First-principles data

Q: What does rev-vdW-DF2 give for the band of the O-H stretch of OH bonded to Si (one mode per cell) at the reacting site after the step O-H* + SiMe3(NMe2) → O-SiMe3* + HNMe2 on alpha-cristobalite SiO2 (101) surface carrying 4.9 × 10¹⁴ single silanols/cm² (A_cell = 1.6 nm²) (remark: the product may have lower forms)?
A: The mean length of the stretching bonds is 0.972 Å.